| Formula | Symmetry | System | Functional | Remark | Result |
|---|---|---|---|---|---|
| lead titanium niobium oxide (Pb2TiNbO6) | No. 225 | substitutional In on the Pb site (In(Pb)), 1 out of 8 | r2SCAN meta-GGA | - | substitution energy -0.07 eV |
| potassium copper vanadium selenide (K2CuVSe4) | No. 70 | (100)-oriented surface, 5.5 Å thin film | HISS | - | net magnetic moment 0.12 μB/atom |
| Sc3Cu7Zn2 intermetallic | No. 12 | neutral vacancy on the Sc sublattice (V(Sc)) (16-fold site), cell size N_atoms = 36 | HSE06 hybrid DFT | - | density of states within about 0.4 eV of the Fermi level 0.495 states/eV per atom |
| ZrPd6Zn | P4/mmm | neutral Pd vacancy (site 2 of 2), 32-atom cell | r2SCAN meta-GGA | - | density of states within about 0.4 eV of the Fermi level 0.527 states/eV per atom |
| NiPdPt6Ge4 | Pm | - | optB88-vdW | - | density of states within about 0.4 eV of the Fermi level 0.353 states/eV per atom |
| ScV2 intermetallic | No. 139 | (110)-oriented surface, 9.0 Å thin film | PET-MAD-S 1.6 (machine-learned potential) | - | surface energy 2.10 J/m2 |
| MgHgZnS3 | C2 | Sb substituting for Hg, 1 in 5 | MN15 | - | theoretical gap between filled and empty levels 2.512 eV; net spin moment of the cell 1 μB; largest spin moment on one atom 0.502 μB |
| titanium tantalum carbide (Ti4Ta2C5) | No. 12 | (110)-oriented surface, 13.3 Å thin film | AM05 | doubtful: it includes the strain energy of another functional's geometry | surface energy 3.29 J/m2 |